1. RhB (space group I4_1md, No. 109): DFT (r2SCAN) incompressibility 294 GPa
2. Zr3AlB8 (space group P6/mmm): DFT (r2SCAN) shear elastic modulus 200 GPa, Young's modulus E 465 GPa